First-principles data

## methyl-terminated amorphous SiO2 with residual OH (2.8 Si-CH3 and 1.4 OH per nm²), a model of SiOCH, inhibitor layer of (diethylamino)trimethylsilane (bound by SiMe3(NEt2) + H* → SiC3H9* + C4H11N), 1.45 nm² cell
r2SCAN+rVV10 results
remark: this method missed its lab check on layers' densities and losses; another form might fill its gaps; one patch of a glass that a learned potential made; the slab may have a lower form
full-layer coverage, until sites run out or further molecules gain over 0.5 eV less than the first: 0.7 molecules per nm²